Relaxed structures from a DFT study of these cases:
- MoO2Cl2 adsorbed on a full inhibitor layer of butanethiol (bound by BuSH → C4H9S* + ½ H2; 5.0 per nm²) on Mo(110), with half a layer of O in threefold hollows (2×1)
- the reaction MoO2Cl2 → MoO2Cl* + Cl* at a full inhibitor layer of butanethiol (bound by BuSH → C4H9S* + ½ H2; 5.0 per nm²) on Mo(110), with half a layer of O in threefold hollows (2×1)
- the reaction [C4H9S]* + MoO2Cl2 → Cl* + [C4H9S]MoO2Cl at a full inhibitor layer of butanethiol (bound by BuSH → C4H9S* + ½ H2; 5.0 per nm²) on Mo(110), with half a layer of O in threefold hollows (2×1)
- MoO2Cl2 adsorbed on a full inhibitor layer of butanethiol (bound by BuSH → C4H9S* + ½ H2; 5.0 per nm²), less one molecule per cell, on Mo(110), with half a layer of O in threefold hollows (2×1)
- the reaction [C4H9S]* + MoO2Cl2 → Cl* + [C4H9S]MoO2Cl at a full inhibitor layer of butanethiol (bound by BuSH → C4H9S* + ½ H2; 5.0 per nm²), less one molecule per cell, on Mo(110), with half a layer of O in threefold hollows (2×1)
- the reaction MoO2Cl2 → MoO2Cl* + Cl* at a full inhibitor layer of butanethiol (bound by BuSH → C4H9S* + ½ H2; 5.0 per nm²), less one molecule per cell, on Mo(110), with half a layer of O in threefold hollows (2×1)
- the reaction MoO2Cl2 → MoOCl2* + O* at a full inhibitor layer of butanethiol (bound by BuSH → C4H9S* + ½ H2; 5.0 per nm²), less one molecule per cell, on Mo(110), with half a layer of O in threefold hollows (2×1)

They can include metastable forms and reference structures, such as a clean host or a free molecule. Learned potentials proposed many of the starting structures, and made any amorphous part.

A slab (C32H72Mo104O13S8), relaxed in r2SCAN+rVV10 with the first 52 atoms held:
229
Lattice="13.7045 0 0 -5.4097 13.2607 0 0 0 27.5" pbc="T T F"
Mo 2.164 0.51 6
Mo 9.016 0.51 6
Mo -0.361 1.53 6
Mo 6.492 1.53 6
Mo 3.967 2.55 6
Mo 10.819 2.55 6
Mo 1.443 3.57 6
Mo 8.295 3.57 6
Mo -1.082 4.59 6
Mo 5.77 4.59 6
Mo 3.246 5.61 6
Mo 10.098 5.61 6
Mo 0.721 6.63 6
Mo 7.573 6.63 6
Mo -1.803 7.65 6
Mo 5.049 7.65 6
Mo 2.525 8.671 6
Mo 9.377 8.671 6
Mo 0 9.691 6
Mo 6.852 9.691 6
Mo -2.525 10.711 6
Mo 4.328 10.711 6
Mo 1.803 11.731 6
Mo 8.655 11.731 6
Mo -0.721 12.751 6
Mo 6.131 12.751 6
Mo 0 0 8.223
Mo 6.852 0 8.223
Mo 4.328 1.02 8.223
Mo 11.18 1.02 8.223
Mo 1.803 2.04 8.223
Mo 8.655 2.04 8.223
Mo -0.721 3.06 8.223
Mo 6.131 3.06 8.223
Mo 3.606 4.08 8.223
Mo 10.459 4.08 8.223
Mo 1.082 5.1 8.223
Mo 7.934 5.1 8.223
Mo -1.443 6.12 8.223
Mo 5.41 6.12 8.223
Mo 2.885 7.14 8.223
Mo 9.737 7.14 8.223
Mo 0.361 8.161 8.223
Mo 7.213 8.161 8.223
Mo -2.164 9.181 8.223
Mo 4.688 9.181 8.223
Mo 2.164 10.201 8.223
Mo 9.016 10.201 8.223
Mo -0.361 11.221 8.223
Mo 6.492 11.221 8.223
Mo -2.885 12.241 8.223
Mo 3.967 12.241 8.223
Mo 2.185 0.491 10.414
Mo -0.352 1.529 10.428
Mo 1.47 3.54 10.437
Mo 8.328 3.578 10.425
Mo 5.776 4.589 10.422
Mo 3.278 5.613 10.425
Mo 0.732 6.614 10.416
Mo 0.011 9.668 10.446
Mo 6.874 9.694 10.434
Mo 4.346 10.719 10.438
Mo 1.826 11.738 10.418
Mo 8.678 11.723 10.428
Mo -0.71 12.738 10.426
Mo 9.039 0.53 10.462
Mo 6.514 1.532 10.473
Mo 3.977 2.543 10.471
Mo 10.831 2.555 10.467
Mo -1.06 4.59 10.49
Mo 10.141 5.629 10.483
Mo 7.577 6.623 10.47
Mo -1.81 7.639 10.456
Mo 5.072 7.672 10.459
Mo 2.552 8.674 10.467
Mo 9.384 8.674 10.461
Mo -2.514 10.708 10.49
Mo 6.15 12.759 10.508
Mo 0.202 0.002 12.642
Mo 6.848 0.026 12.643
Mo 1.797 2.041 12.629
Mo 7.906 5.109 12.63
Mo 1.275 5.166 12.642
Mo 2.894 7.177 12.647
Mo 0.369 8.251 12.589
Mo 4.328 1.054 12.674
Mo 11.319 1.05 12.741
Mo 8.744 2.05 12.69
Mo 6.274 3.102 12.659
Mo -0.694 3.158 12.679
Mo 3.703 4.087 12.66
Mo 5.39 6.113 12.712
Mo 9.823 7.113 12.657
Mo 7.27 8.18 12.737
Mo -2.158 9.193 12.717
Mo 4.864 9.221 12.664
Mo 2.255 10.257 12.654
Mo -0.183 11.269 12.657
Mo 6.487 11.274 12.656
Mo -2.793 12.232 12.681
Mo 3.953 12.271 12.726
Mo 10.452 4.083 12.753
Mo 8.95 10.192 12.759
Mo -1.252 6.176 12.855
O 5.986 1.467 13.795
O 3.345 2.421 13.821
O 0.999 3.505 13.769
O 7.022 6.504 13.831
O 4.48 7.584 13.838
O 1.957 8.59 13.757
O -0.493 9.62 13.82
O -3.123 10.639 13.836
O 5.585 12.657 13.849
O 8.365 0.404 13.866
O -1.628 4.477 13.899
O 9.42 5.49 13.853
O 8.075 11.679 13.854
S 13.036 1.316 14.505
S -2.44 7.487 14.525
S -1.177 12.527 14.532
S 5.12 4.527 14.584
S 3.685 10.657 14.587
S 9.978 2.628 14.682
S 0.542 6.271 14.69
S 8.349 8.888 14.804
H 6.655 10.488 15.437
H 1.409 10.845 15.415
H 8.381 4.169 15.572
H 3.237 5.51 15.674
H 6.12 8.815 15.688
H 3.247 3.734 15.843
C 6.953 9.512 15.825
H 7.919 2.484 15.919
C 8.745 3.2 15.924
H 0.865 4.238 15.917
C 3.849 4.64 15.932
H -1.49 10.637 15.934
C 2.374 10.708 15.91
H -0.821 4.726 15.962
H -2.885 11.723 16.032
H 7.57 12.767 16.036
C 12.608 0.531 16.116
C 0.202 5.093 16.064
H 9.628 6.67 16.074
H 2.186 8.595 16.101
C -1.795 11.678 16.058
H 11.519 0.509 16.188
C 10.689 6.903 16.175
H 11.244 5.98 16.36
H 2.607 11.611 16.479
H 3.896 1.108 16.623
H 6.215 5.974 16.8
C 2.37 9.449 16.757
H 5.029 11.149 16.9
H 0.625 1.499 16.961
H -3.333 8.858 16.978
H 4.771 6.912 17.104
H -1.683 8.282 17.143
C -0.425 1.325 17.226
H 10.332 3.897 17.193
C -2.733 7.972 17.211
H 3.353 9.304 17.218
H -0.11 12.362 17.202
H -0.89 2.315 17.292
C 9.407 3.315 17.286
C 4.491 4.789 17.296
C 7.356 9.585 17.291
C -1.203 12.346 17.284
C 0.459 5.804 17.38
H 1.484 6.198 17.39
H 0.327 9.732 17.366
H 8.099 10.381 17.426
C 3.688 0.5 17.511
H 5.096 3.902 17.518
C 5.341 6.044 17.459
H -0.198 6.676 17.468
H 2.596 0.46 17.608
H 9.7 2.319 17.641
H 7.848 8.647 17.575
C 1.29 9.508 17.842
H 8.255 4.999 17.942
C 5.414 11.121 17.922
H 3.679 4.801 18.037
H 6.079 11.975 18.039
H 5.466 8.976 18.102
C 6.154 9.822 18.207
H -1.439 11.722 18.157
H 7.536 3.453 18.341
C 8.491 3.99 18.3
H 1.184 8.512 18.282
H 0.913 4.015 18.476
H 8.224 12.88 18.485
C 13.214 0.628 18.582
H 5.381 1.246 18.637
H -0.767 4.497 18.568
C 0.259 4.887 18.579
C -3.028 7.497 18.629
H 4.57 11.255 18.602
H 1.682 11.53 18.57
C 4.297 1.152 18.744
H 9.631 7.176 18.7
H -2.421 6.609 18.845
H 12.168 0.497 18.876
H 3.894 2.153 18.912
C 5.772 6.243 18.906
H 6.5 7.05 19.01
C 1.573 10.513 18.952
H 6.495 9.811 19.248
H 6.226 5.333 19.305
H 1.298 1.539 19.413
H 4.915 6.484 19.541
H -3.367 9.462 19.475
H 2.496 10.256 19.477
H 4.104 0.558 19.642
H -1.698 8.903 19.601
C 0.248 1.387 19.677
C 9.106 4.059 19.69
H 10.069 4.576 19.664
C -2.743 8.583 19.657
H 0.766 10.528 19.688
H -0.197 2.37 19.841
C 0.532 5.591 19.901
H 1.559 5.963 19.938
H -0.133 6.449 20.033
H 9.277 3.058 20.092
H 8.46 4.595 20.39
H 0.216 0.844 20.624
H -2.935 8.239 20.675
H 0.389 4.923 20.753

A slab (C32Cl2H72Mo105O15S8), relaxed in r2SCAN+rVV10 with the first 52 atoms held:
234
Lattice="13.7045 0 0 -5.4097 13.2607 0 0 0 30" pbc="T T F"
Mo 2.164 0.51 6
Mo 9.016 0.51 6
Mo -0.361 1.53 6
Mo 6.492 1.53 6
Mo 3.967 2.55 6
Mo 10.819 2.55 6
Mo 1.443 3.57 6
Mo 8.295 3.57 6
Mo -1.082 4.59 6
Mo 5.77 4.59 6
Mo 3.246 5.61 6
Mo 10.098 5.61 6
Mo 0.721 6.63 6
Mo 7.573 6.63 6
Mo -1.803 7.65 6
Mo 5.049 7.65 6
Mo 2.525 8.671 6
Mo 9.377 8.671 6
Mo 0 9.691 6
Mo 6.852 9.691 6
Mo -2.525 10.711 6
Mo 4.328 10.711 6
Mo 1.803 11.731 6
Mo 8.655 11.731 6
Mo -0.721 12.751 6
Mo 6.131 12.751 6
Mo 0 0 8.223
Mo 6.852 0 8.223
Mo 4.328 1.02 8.223
Mo 11.18 1.02 8.223
Mo 1.803 2.04 8.223
Mo 8.655 2.04 8.223
Mo -0.721 3.06 8.223
Mo 6.131 3.06 8.223
Mo 3.606 4.08 8.223
Mo 10.459 4.08 8.223
Mo 1.082 5.1 8.223
Mo 7.934 5.1 8.223
Mo -1.443 6.12 8.223
Mo 5.41 6.12 8.223
Mo 2.885 7.14 8.223
Mo 9.737 7.14 8.223
Mo 0.361 8.161 8.223
Mo 7.213 8.161 8.223
Mo -2.164 9.181 8.223
Mo 4.688 9.181 8.223
Mo 2.164 10.201 8.223
Mo 9.016 10.201 8.223
Mo -0.361 11.221 8.223
Mo 6.492 11.221 8.223
Mo -2.885 12.241 8.223
Mo 3.967 12.241 8.223
Mo 2.19 0.489 10.411
Mo -0.33 1.529 10.443
Mo 1.46 3.548 10.416
Mo 3.265 5.606 10.422
Mo 0.722 6.67 10.375
Mo -1.821 7.645 10.445
Mo 5.07 7.641 10.434
Mo 6.855 9.672 10.428
Mo 4.346 10.738 10.433
Mo 1.829 11.743 10.414
Mo 8.674 11.677 10.374
Mo -0.704 12.734 10.419
Mo 9.072 0.543 10.521
Mo 6.52 1.54 10.501
Mo 3.972 2.525 10.522
Mo 10.857 2.554 10.502
Mo 8.315 3.56 10.473
Mo 5.745 4.549 10.472
Mo -1.057 4.609 10.466
Mo 10.132 5.627 10.473
Mo 7.562 6.604 10.479
Mo 2.572 8.702 10.467
Mo 9.361 8.653 10.457
Mo 0.024 9.701 10.452
Mo -2.511 10.692 10.464
Mo 6.163 12.748 10.475
Mo -5.188 13.062 12.522
Mo 6.867 0.047 12.588
Mo -0.544 3.316 12.627
Mo 7.913 5.087 12.646
Mo 1.218 5.397 12.586
Mo 2.897 7.263 12.616
Mo 0.376 8.311 12.564
Mo 4.333 0.981 12.652
Mo 1.751 1.86 12.706
Mo 3.4 4.033 12.708
Mo 10.538 4.092 12.739
Mo 5.34 6.042 12.705
Mo 9.804 7.082 12.654
Mo 7.194 8.152 12.738
Mo -2.157 9.175 12.682
Mo 4.834 9.29 12.685
Mo 8.909 10.126 12.743
Mo 2.293 10.328 12.727
Mo -0.191 11.311 12.713
Mo 6.448 11.295 12.651
Mo -2.776 12.149 12.667
Mo 3.989 12.399 12.679
Mo 11.483 1.143 12.809
Mo 8.744 2.167 12.814
Mo 6.137 3.163 12.834
Mo -1.263 6.217 12.857
O 1.373 3.69 13.645
O 6.958 6.46 13.823
O 4.487 7.586 13.807
O 1.942 8.652 13.761
O -0.505 9.624 13.805
O -3.174 10.563 13.791
O 3.337 2.195 13.854
O -1.569 4.512 13.918
O 9.446 5.46 13.85
O 8.047 11.611 13.853
O 5.604 12.698 13.852
O 8.315 0.445 13.978
O 5.926 1.293 13.972
S -0.192 1.336 14.314
S 10.419 2.442 14.531
S 4.806 4.513 14.504
S -2.451 7.517 14.508
S 3.858 10.471 14.649
S 0.541 6.377 14.7
S -1.377 12.379 14.658
S 8.358 8.823 14.776
Cl 7.596 3.347 14.872
H 6.635 10.407 15.405
H 3.348 8.324 15.63
H -1.784 10.213 15.576
Mo 6.923 0.735 15.666
H 1.097 4.34 15.812
H 10.811 4.354 15.836
O 1.182 12.347 15.779
H 8.296 12.724 15.764
C 7.094 9.548 15.894
C 13.481 0.512 15.967
H -0.621 4.683 15.977
C 0.372 5.127 16.034
H 6.34 8.765 16.011
C 3.498 9.318 16.048
C -1.924 11.202 16
C 10.467 3.369 16.14
H -2.996 11.384 16.115
C 4.093 4.46 16.207
H 3.314 5.228 16.194
H 6.262 6.185 16.178
H 9.78 6.634 16.171
C 10.822 6.958 16.21
H 12.445 0.583 16.296
H 3.64 3.468 16.275
H 9.421 3.426 16.434
H -2.235 6.099 16.39
H 1.406 9.514 16.461
H 1.783 0.99 16.578
H 4.44 9.325 16.602
O 5.848 1.537 16.709
C 0.757 1.162 16.925
H 0.615 2.248 16.932
C 2.36 9.744 16.948
H -3.24 8.926 16.974
H 5.309 11.416 16.993
Cl 8.773 0.76 17.071
H 12.355 2.887 17.069
H 2.38 10.826 17.112
H 8.371 10.782 17.106
H -0.104 11.22 17.129
H 5.881 3.915 17.247
C 5.81 6.076 17.171
H 5.051 6.866 17.25
C -2.632 8.052 17.227
H -1.586 8.372 17.168
C 7.7 9.924 17.238
C 11.286 2.772 17.262
C 5.136 4.715 17.276
H 1.552 6.428 17.266
C -1.171 11.348 17.304
H 4.073 0.229 17.376
H 11.078 1.706 17.357
C 0.651 5.812 17.36
H -0.16 6.51 17.6
H 8.322 9.098 17.598
H -1.484 10.506 17.932
C 5.788 11.469 17.973
H 6.406 12.369 17.978
H 7.667 5.516 18.132
H 2.657 7.962 18.131
C -1.435 12.64 18.057
H 4.63 4.625 18.248
C 6.874 6.263 18.243
H 7.337 7.249 18.178
C 0.579 0.616 18.341
H 1.686 4.165 18.255
C 2.475 9.03 18.296
C 6.631 10.238 18.287
H -4.613 12.803 18.341
H 5.983 9.36 18.394
H -2.471 12.628 18.406
C 0.839 4.817 18.495
H 13.231 0.707 18.63
H 9.809 3.479 18.649
C 10.902 3.458 18.576
H -0.04 4.166 18.551
H 11.229 4.505 18.555
C -2.96 7.581 18.642
H 9.729 7.169 18.658
H 0.359 8.795 18.675
H 4.998 11.609 18.714
H 3.361 9.409 18.819
H -2.293 6.753 18.912
H 0.544 12.87 18.893
H 2.478 1.423 19.029
H 6.457 6.155 19.248
C 1.242 9.213 19.167
C -0.493 12.83 19.236
H 1.044 10.272 19.345
H 7.121 10.37 19.258
C 1.445 1.334 19.37
H -3.493 9.533 19.425
H 1.073 2.342 19.554
C -2.838 8.693 19.676
H -1.816 9.076 19.728
H 4.713 0.498 19.772
H 12.557 2.714 19.782
C 11.467 2.752 19.801
C 1.068 5.491 19.839
H 1.965 6.114 19.815
H 11.1 1.724 19.851
H -0.581 12.005 19.95
H 0.226 6.137 20.101
H 1.353 8.72 20.134
H 1.452 0.802 20.323
H 1.19 4.758 20.64
H 11.169 3.259 20.721
H -3.113 8.339 20.671

A slab (C32Cl2H72Mo105O15S8), relaxed in r2SCAN+rVV10 with the first 52 atoms held:
234
Lattice="13.7045 0 0 -5.4097 13.2607 0 0 0 30" pbc="T T F"
Mo 2.164 0.51 6
Mo 9.016 0.51 6
Mo -0.361 1.53 6
Mo 6.492 1.53 6
Mo 3.967 2.55 6
Mo 10.819 2.55 6
Mo 1.443 3.57 6
Mo 8.295 3.57 6
Mo -1.082 4.59 6
Mo 5.77 4.59 6
Mo 3.246 5.61 6
Mo 10.098 5.61 6
Mo 0.721 6.63 6
Mo 7.573 6.63 6
Mo -1.803 7.65 6
Mo 5.049 7.65 6
Mo 2.525 8.671 6
Mo 9.377 8.671 6
Mo 0 9.691 6
Mo 6.852 9.691 6
Mo -2.525 10.711 6
Mo 4.328 10.711 6
Mo 1.803 11.731 6
Mo 8.655 11.731 6
Mo -0.721 12.751 6
Mo 6.131 12.751 6
Mo 0 0 8.223
Mo 6.852 0 8.223
Mo 4.328 1.02 8.223
Mo 11.18 1.02 8.223
Mo 1.803 2.04 8.223
Mo 8.655 2.04 8.223
Mo -0.721 3.06 8.223
Mo 6.131 3.06 8.223
Mo 3.606 4.08 8.223
Mo 10.459 4.08 8.223
Mo 1.082 5.1 8.223
Mo 7.934 5.1 8.223
Mo -1.443 6.12 8.223
Mo 5.41 6.12 8.223
Mo 2.885 7.14 8.223
Mo 9.737 7.14 8.223
Mo 0.361 8.161 8.223
Mo 7.213 8.161 8.223
Mo -2.164 9.181 8.223
Mo 4.688 9.181 8.223
Mo 2.164 10.201 8.223
Mo 9.016 10.201 8.223
Mo -0.361 11.221 8.223
Mo 6.492 11.221 8.223
Mo -2.885 12.241 8.223
Mo 3.967 12.241 8.223
Mo 2.184 0.487 10.403
Mo -0.334 1.532 10.437
Mo 6.525 1.567 10.445
Mo 1.454 3.55 10.412
Mo 3.264 5.6 10.419
Mo 0.721 6.674 10.382
Mo 5.077 7.64 10.436
Mo 6.873 9.67 10.439
Mo 1.832 11.728 10.428
Mo 8.681 11.677 10.384
Mo -0.701 12.738 10.399
Mo 9.076 0.53 10.506
Mo 3.964 2.535 10.488
Mo 10.851 2.554 10.504
Mo 8.3 3.553 10.477
Mo -1.059 4.613 10.467
Mo 5.757 4.564 10.468
Mo 10.13 5.611 10.503
Mo 7.564 6.606 10.466
Mo -1.819 7.655 10.455
Mo 2.574 8.697 10.469
Mo 9.373 8.653 10.458
Mo 0.021 9.709 10.473
Mo -2.527 10.705 10.477
Mo 4.35 10.729 10.451
Mo 6.166 12.739 10.475
Mo 4.317 1.019 12.547
Mo -5.185 13.075 12.516
Mo 6.927 0.016 12.56
Mo -0.57 3.31 12.621
Mo 1.211 5.39 12.594
Mo 2.892 7.278 12.615
Mo 0.393 8.321 12.58
Mo 1.738 1.855 12.702
Mo 3.407 4.024 12.692
Mo 10.531 4.104 12.725
Mo 7.905 5.056 12.682
Mo 5.345 6.051 12.701
Mo 9.786 7.102 12.661
Mo 7.25 8.144 12.736
Mo -2.15 9.186 12.722
Mo 4.833 9.26 12.697
Mo -0.276 11.302 12.686
Mo 6.488 11.278 12.664
Mo -2.716 12.166 12.71
Mo 4.061 12.394 12.677
Mo 11.467 1.121 12.807
Mo 8.768 2.082 12.847
Mo 6.124 3.14 12.794
Mo 8.965 10.148 12.776
Mo 2.359 10.357 12.825
Mo -1.251 6.224 12.854
O 1.387 3.68 13.634
O 5.848 1.268 13.848
O 3.339 2.155 13.834
O 9.463 5.477 13.831
O 6.949 6.476 13.833
O 4.483 7.565 13.813
O 1.951 8.624 13.795
O -0.512 9.636 13.815
O -1.586 4.51 13.897
O -3.107 10.627 13.875
O 8.086 11.627 13.862
O 1.249 11.713 13.945
O 5.64 12.673 13.882
O 8.291 0.397 14.017
S -0.23 1.342 14.316
S 4.81 4.476 14.491
S -2.456 7.488 14.513
S 10.419 2.335 14.574
Cl 7.631 3.394 14.716
S 0.514 6.302 14.73
S 3.976 10.398 14.693
S 8.392 8.829 14.776
S -1.244 12.467 15.135
Mo 6.42 0.199 15.474
H 6.772 10.49 15.518
H -1.21 10.146 15.739
H 0.984 4.188 15.756
H 4.085 8.308 15.847
H 8.363 12.745 15.752
C 7.191 9.578 15.949
C 13.402 0.491 15.954
H -0.713 4.614 15.974
C 0.306 5.002 16.023
H 9.669 6.661 16.104
C 10.75 6.801 16.147
H 1.726 8.297 16.055
H 6.39 8.844 16.065
C 3.638 9.261 16.133
H 12.343 0.421 16.21
H 8.815 1.684 16.229
C 9.903 1.722 16.231
H 3.739 3.288 16.232
C 4.149 4.3 16.207
H 11.235 5.823 16.192
H 6.219 6.129 16.19
H 10.261 0.693 16.298
H 3.338 5.033 16.263
H -2.655 10.983 16.327
C -1.565 11.038 16.256
H 1.633 9.978 16.531
O 5.931 1.316 16.616
H 1.532 1.374 16.64
C 2.218 9.066 16.648
H 4.258 9.739 16.895
Cl 2.489 12.327 16.946
C 0.509 1.214 17.004
H 10.113 3.68 17.053
H 6.001 3.776 17.139
H -1.447 7.96 17.146
H 8.661 10.61 17.131
H 0.08 2.202 17.196
C 5.224 4.537 17.249
C 5.835 5.932 17.199
H -3.041 8.686 17.154
C 10.402 2.657 17.319
H 1.628 6.096 17.314
C -2.514 7.732 17.257
C 7.88 9.854 17.274
H 11.498 2.641 17.36
C 0.643 5.62 17.368
H 5.052 6.679 17.381
H 0.172 11.359 17.464
H -0.062 6.426 17.593
H 8.392 8.947 17.618
C -0.899 11.201 17.608
H -1.532 13.236 17.885
H 7.775 5.398 17.998
H 6.432 11.256 18.037
C 2.238 8.641 18.123
H -0.996 10.243 18.137
H -4.366 12.701 18.064
H 4.768 4.366 18.233
C 6.959 6.097 18.211
H 7.371 7.108 18.187
H 2.906 7.776 18.234
C 0.539 0.385 18.284
H 1.383 3.831 18.296
C 6.897 10.313 18.347
H 1.238 8.275 18.382
H 6.084 9.581 18.42
C 0.644 4.611 18.508
C -1.459 12.317 18.478
H 10.075 0.144 18.591
H 13.218 0.121 18.565
H 8.722 2.272 18.601
H -0.33 4.107 18.553
C -2.778 7.137 18.636
C 9.814 2.302 18.686
H -2.258 6.174 18.721
H 9.858 6.917 18.738
H -2.479 12.058 18.784
H 3.617 10.143 18.914
C 2.634 9.717 19.127
H 1.922 10.542 19.118
C 10.321 0.98 19.248
H 2.238 1.399 19.173
H 6.614 5.901 19.23
H 11.406 1.009 19.383
C 1.227 1.085 19.446
H 10.05 3.112 19.384
H 0.409 12.882 19.401
H -1.255 8.27 19.687
H -2.845 9.032 19.688
C 7.56 10.468 19.709
H 8.398 11.168 19.664
C -0.593 12.569 19.704
H 0.671 1.973 19.753
C 0.951 5.263 19.849
H 1.925 5.759 19.826
C -2.328 8.07 19.753
H 0.203 6.022 20.095
H 2.667 9.304 20.138
H 7.95 9.509 20.06
H 9.873 0.77 20.221
H 4.395 0.087 20.343
H 1.308 0.425 20.312
H -0.492 11.662 20.306
H 6.857 10.837 20.458
H 0.966 4.532 20.659
H -2.531 7.647 20.738

A slab (C32H72Mo104O13S8), relaxed in r2SCAN+rVV10 with the first 52 atoms held:
229
Lattice="13.7045 0 0 -5.4097 13.2607 0 0 0 27.5" pbc="T T F"
Mo 2.164 0.51 6
Mo 9.016 0.51 6
Mo -0.361 1.53 6
Mo 6.492 1.53 6
Mo 3.967 2.55 6
Mo 10.819 2.55 6
Mo 1.443 3.57 6
Mo 8.295 3.57 6
Mo -1.082 4.59 6
Mo 5.77 4.59 6
Mo 3.246 5.61 6
Mo 10.098 5.61 6
Mo 0.721 6.63 6
Mo 7.573 6.63 6
Mo -1.803 7.65 6
Mo 5.049 7.65 6
Mo 2.525 8.671 6
Mo 9.377 8.671 6
Mo 0 9.691 6
Mo 6.852 9.691 6
Mo -2.525 10.711 6
Mo 4.328 10.711 6
Mo 1.803 11.731 6
Mo 8.655 11.731 6
Mo -0.721 12.751 6
Mo 6.131 12.751 6
Mo 0 0 8.223
Mo 6.852 0 8.223
Mo 4.328 1.02 8.223
Mo 11.18 1.02 8.223
Mo 1.803 2.04 8.223
Mo 8.655 2.04 8.223
Mo -0.721 3.06 8.223
Mo 6.131 3.06 8.223
Mo 3.606 4.08 8.223
Mo 10.459 4.08 8.223
Mo 1.082 5.1 8.223
Mo 7.934 5.1 8.223
Mo -1.443 6.12 8.223
Mo 5.41 6.12 8.223
Mo 2.885 7.14 8.223
Mo 9.737 7.14 8.223
Mo 0.361 8.161 8.223
Mo 7.213 8.161 8.223
Mo -2.164 9.181 8.223
Mo 4.688 9.181 8.223
Mo 2.164 10.201 8.223
Mo 9.016 10.201 8.223
Mo -0.361 11.221 8.223
Mo 6.492 11.221 8.223
Mo -2.885 12.241 8.223
Mo 3.967 12.241 8.223
Mo 2.181 0.485 10.418
Mo 9.05 0.523 10.425
Mo -0.325 1.533 10.446
Mo 10.87 2.568 10.438
Mo 1.456 3.546 10.431
Mo 3.268 5.599 10.435
Mo 7.562 6.642 10.448
Mo 0.718 6.656 10.388
Mo 0.022 9.689 10.444
Mo 6.862 9.693 10.435
Mo 4.353 10.72 10.436
Mo 1.841 11.748 10.425
Mo 8.674 11.689 10.397
Mo -0.7 12.734 10.425
Mo 6.526 1.532 10.501
Mo 3.967 2.531 10.52
Mo 8.299 3.568 10.455
Mo -1.057 4.621 10.457
Mo 5.76 4.567 10.486
Mo 10.13 5.618 10.501
Mo -1.816 7.649 10.454
Mo 5.065 7.654 10.455
Mo 2.559 8.686 10.461
Mo 9.369 8.66 10.459
Mo -2.505 10.696 10.489
Mo 6.159 12.753 10.502
Mo 4.327 1.019 12.637
Mo 1.188 5.364 12.613
Mo 2.884 7.234 12.633
Mo 0.369 8.292 12.58
Mo -5.16 13.04 12.574
Mo 6.873 0.084 12.651
Mo 11.356 1.094 12.672
Mo 1.718 1.873 12.712
Mo 8.933 2.071 12.672
Mo -0.622 3.311 12.659
Mo 3.412 4.025 12.741
Mo 10.528 4.136 12.659
Mo 7.93 5.075 12.696
Mo 5.358 6.042 12.734
Mo 9.818 7.133 12.688
Mo 7.225 8.121 12.721
Mo -2.141 9.202 12.695
Mo 4.865 9.209 12.684
Mo 2.274 10.305 12.657
Mo 6.47 11.249 12.673
Mo -0.152 11.298 12.691
Mo -2.77 12.17 12.697
Mo 3.976 12.33 12.722
Mo 6.138 3.145 12.836
Mo 8.943 10.146 12.777
Mo -1.263 6.217 12.899
O 1.317 3.661 13.663
O 5.895 1.369 13.841
O 9.535 5.498 13.827
O 4.451 7.566 13.846
O 1.949 8.64 13.759
O -0.489 9.629 13.818
O -3.13 10.59 13.844
O 5.629 12.762 13.82
O 8.461 0.458 13.86
O 3.304 2.202 13.867
O 6.96 6.476 13.872
O 8.043 11.608 13.91
O -1.686 4.466 13.953
S -0.435 1.402 14.248
S 7.914 3.376 14.412
S 4.86 4.51 14.525
S -2.421 7.523 14.571
S 3.796 10.656 14.555
S -1.187 12.423 14.643
S 0.539 6.277 14.79
S 8.39 8.792 14.757
H 1.566 10.515 15.524
H 6.839 10.443 15.601
H 0.97 4.141 15.779
H 6.211 8.788 15.786
H -0.74 4.536 15.861
C 7.093 9.424 15.904
H -1.188 10.378 15.895
C 2.572 10.502 15.949
H 6.957 13.184 15.86
C 12.983 0.819 15.973
C 0.262 4.937 16.021
H 9.634 6.586 16.02
H 2.767 8.381 16.038
H -2.763 11.169 15.975
H -4.188 13.191 15.982
C 8.073 3.976 16.13
C 10.706 6.747 16.138
C -1.688 11.338 16.051
H 9.121 4.276 16.213
H 7.451 4.874 16.185
H 3.563 5.527 16.244
H 11.211 5.779 16.178
C 4.331 4.749 16.271
H 12.405 1.607 16.459
H 2.873 3.183 16.482
H 2.723 11.408 16.54
H 4.518 2.632 16.625
C 0.606 0.539 16.653
C 2.822 9.224 16.73
H 1.145 1.482 16.803
H 5.209 5.144 16.791
H 8.281 2.005 16.944
C 3.847 3.453 16.901
H 6.645 2.625 16.99
C 7.692 2.909 17.136
H 3.837 9.244 17.144
H -3.214 8.575 17.228
C -2.673 7.628 17.324
H -1.607 7.883 17.322
C 7.64 9.382 17.32
C 0.445 5.45 17.436
H 0.8 8.989 17.415
H 8.565 9.97 17.363
C -1.306 11.999 17.362
H -0.234 12.23 17.373
H -1.827 12.96 17.449
H 1.468 5.821 17.574
H -0.213 6.307 17.619
H 7.922 8.353 17.576
H 8.281 12.085 17.773
C 1.804 9.034 17.855
C -4.98 13.063 17.981
H 6.319 10.912 18.067
H 0.826 3.51 18.27
H -0.862 3.973 18.29
H 1.977 8.054 18.314
C 3.776 3.581 18.421
H 5.759 9.28 18.362
C 6.655 9.91 18.358
H -3.989 12.866 18.402
C 0.154 4.355 18.456
H -1.08 10.179 18.48
H -2.711 10.809 18.472
C -1.658 11.107 18.548
H 1.592 11.093 18.538
C 7.911 3.382 18.57
H 9.595 6.694 18.627
C 10.663 6.943 18.637
H 12.258 0.677 18.657
H 2.424 1.911 18.744
H 8.967 3.642 18.708
H 7.345 4.306 18.738
H 3.067 4.371 18.689
H 11.196 5.986 18.703
H 4.753 3.91 18.796
H 4.127 1.498 18.89
C 1.861 10.111 18.932
C 13.283 0.539 19.008
C 3.39 2.276 19.102
H -0.011 1.528 19.226
H 2.869 10.187 19.35
H 8.067 1.407 19.451
H 6.439 2.08 19.485
C 7.497 2.329 19.59
H -3.275 8.74 19.827
H 1.175 9.892 19.753
C 7.267 9.949 19.752
H 8.153 10.59 19.77
C 0.298 4.828 19.895
C -2.72 7.799 19.854
H -1.655 8.048 19.885
C -1.412 11.777 19.893
H 7.824 13.244 19.947
H -0.376 12.114 19.979
H -2.054 12.652 20.018
H 1.304 5.209 20.085
H -0.405 5.637 20.112
H 7.579 8.95 20.069
H 3.324 2.39 20.186
H 6.563 10.331 20.494
H 7.659 2.674 20.613
H 0.107 4.021 20.606
H -1.612 11.095 20.722
H -2.972 7.286 20.784
